First-principles data

With DFT (r2SCAN), we obtain for Sc4CoRu3C8 (space group I-42m) (at 1.5 GPa) a V/N of 11 Å^3/atom.